DFT results

## Ge1 Sn1 (P6_3/mmc, no. 194)
PET-MAD-S 1.6 (machine-learned potential) results
remark: doubtful: it relaxed to a cell whose proportions differ from the given one's by over 8%
structural energy difference relative to the I-4m2 form: 43.85 meV/atom

## Ge1 S4 Sb2 (R-3m, no. 166)
DFT-LDA results
remark: doubtful: it includes the strain energy of another functional's geometry
structural energy difference relative to the I-4m2 form: 124.2 meV/atom